First-principles data

CdI2-type ZrTe$_2$ / r2SCAN meta-GGA / magnetic moment: 0.00 Bohr magnetons per atom
IrPdP$_6$ (C2/m, No. 12) / r2SCAN meta-GGA / magnetic moment: 0.00 Bohr magnetons per atom
YCuAl$_3$ (I4mm, No. 107) / r2SCAN meta-GGA / magnetic moment: 0.00 Bohr magnetons per atom
SrPb(TeO$_3$)$_2$ (Pm, No. 6) / rev-vdW-DF2 / magnetic moment: 0.00 Bohr magnetons per atom
MgZr$_3$Fe$_8$ (P$\bar{4}$m2, No. 115) / r2SCAN meta-GGA / magnetic moment: 1.19 Bohr magnetons per atom
PaUN$_2$ (P4/mmm, No. 123) / r2SCAN meta-GGA (remark: the magnetic order is undecided) / magnetic moment: 0.41 Bohr magnetons per atom
HgGaF$_4$ (P2/m, No. 10) / r2SCAN meta-GGA / magnetic moment: 0.00 Bohr magnetons per atom
Sr$_2$Mg$_2$Hg (I4/mmm, No. 139) / r2SCAN meta-GGA / magnetic moment: 0.00 Bohr magnetons per atom
Rb$_2$AgBiBr$_6$ (I4/m, No. 87) / r2SCAN+rVV10 / magnetic moment: 0.00 Bohr magnetons per atom
TlSe (Pm-3m) / r2SCAN meta-GGA / magnetic moment: 0.00 Bohr magnetons per atom
Na$_2$AgPb (F$\bar{4}$3m, No. 216) / DFT (PBEsol) / magnetic moment: 0.00 Bohr magnetons per atom
SrCaSn (Pnma, No. 62) / HSE06 hybrid DFT / magnetic moment: 0.00 Bohr magnetons per atom
CsNi$_2$Te$_3$ (P$\bar{3}$m1, No. 164) / r2SCAN+rVV10 / magnetic moment: 0.00 Bohr magnetons per atom
Tc4CoAl2Ge (P4/mmm) / r2SCAN meta-GGA (remark: the magnetic order is undecided) / magnetic moment: 0.00 Bohr magnetons per atom
Na$_3$PO$_3$S (R3c, No. 161) / r2SCAN+rVV10 / magnetic moment: 0.00 Bohr magnetons per atom
SrCaSi4 (P-3m1) / r2SCAN meta-GGA / magnetic moment: 0.00 Bohr magnetons per atom